First-principles data

At the r2SCAN level, V_O near the a-SiO2/a-InGaZnO4 interface, model 2 (5.7 Å deep in the a-SiO2 layer measured from interface 2, bonded to 2 Si) (remark: one site in one model; one charge is only metastable; a lower state of another sort isn't counted; not converged with the cell's size; the same calculation in HSE06 missed its lab check) shows a transition level above valence band of amorphous InGaZnO4 (+2/+1) of 1.81 eV.